r2SCAN meta-GGA predicts that Mg2Ir5SnSi2 in P4/mbm has a visible light transmittance of a 10 nm film of 28 %.
r2SCAN meta-GGA gives MnFe2Al3 in Pmmm an elastic tensor component C11 of 296 GPa, an elastic tensor component C12 of 94.4 GPa, an elastic tensor component C13 of 2.8 GPa, an elastic tensor component C22 of 167 GPa, an elastic tensor component C23 of 93.6 GPa and an elastic tensor component C33 of 295 GPa.